According to DFT (r2SCAN), Mg3Ga8Se9S6 (P1) has a magnetic moment per atom of 0.00 μ_B/atom.

At the DFT (r2SCAN) level, Ba$_3$Ir$_2$O$_9$ (R3m) (remark: the magnetic order is undecided) shows a magnetic moment per atom of 0.00 μ_B/atom.

According to DFT (r2SCAN), YB$_2$C (Pbam) has a magnetic moment per atom of 0.00 μ_B/atom.

At the DFT (r2SCAN) level, Y$_3$Re$_7$In$_2$ (R$\bar{3}$m) shows a magnetic moment per atom of 0.00 μ_B/atom.